Within DFT-r2SCAN, an In atom (bonded to 4 O; 3.86 Å from the defect) at an O vacancy (charge 0; the missing O was bonded to 3 In; nearest metals In at 1.8 Å, In at 1.9 Å, In at 2.3 Å, Ga at 3.2 Å and Zn at 3.6 Å) in low-density amorphous InGaZnO₄ (4.75 g/cm³) (remark: not checked against measurements; a learned potential made the glass; with the core hole its sign may differ) is found to have an initial-state contribution to the In 1s binding energy shift from the average over In atoms in the defect-free film of 0.45 eV and an initial-state In 1s core-level binding energy shift relative to the same atom in the defect-free structure of 0.10 eV.